Calculated properties

optB86b-vdW gives CoMn$_{2}$VO$_{6}$ in R3, #146 (remark: doubtful: it includes the strain energy of another functional's geometry) a ΔE$_{f}$ of -1.85 eV per atom.
LDA gives BaSrRhH$_{5}$ in Imm2, #44 (remark: doubtful: it includes the strain energy of another functional's geometry) a ΔE$_{f}$ of -0.69 eV per atom.
PET-OMat-S+D3(BJ) (machine-learned potential) gives Sc$_{2}$GaAl$_{2}$N$_{5}$ in I$\bar{4}$m2, #119 a ΔE$_{f}$ of -1.39 eV per atom.
RPA@PBEsol predicts that Cd$_{2}$WMoN$_{4}$ in P$\bar{6}$m2, #187 (remark: doubtful: it includes the strain energy of another functional's geometry) has a ΔE$_{f}$ of -0.05 eV per atom.
PBEsol predicts that InGa$_{2}$Al$_{2}$P$_{5}$ in I$\bar{4}$m2, #119 has a ΔE$_{f}$ of -0.42 eV per atom.
r2SCAN predicts that Sc2TiC3 in P-3m1 has a ΔE$_{f}$ of -0.56 eV per atom.
r2SCAN gives Hf$_{2}$Ir in I4/mcm, #140 a ΔE$_{f}$ of -0.79 eV per atom.
r2SCAN predicts that Ba2Cd4InSi3 in P-4m2 has a ΔE$_{f}$ of -0.29 eV per atom.
GAM predicts that CH2P4 in P1 (remark: doubtful: it includes the strain energy of another functional's geometry) has a ΔE$_{f}$ of 0.18 eV per atom.
SevenNet-l3i5 (machine-learned potential) predicts that GdBiSO$_{2}$ in Cm, #8 has a ΔE$_{f}$ of -1.82 eV per atom.
r2SCAN predicts that MnMoF$_{6}$ in P6$_{3}$/mmc, #194 has a ΔE$_{f}$ of -2.31 eV per atom.
r2SCAN+rVV10 predicts that Ru$_{4}$Ag$_{2}$CuNi$_{5}$ in Cm, #8 (22% unlike-species pairs, Cm ordering) (remark: doubtful: it includes the strain energy of another functional's geometry) has a ΔE$_{f}$ of 0.38 eV per atom.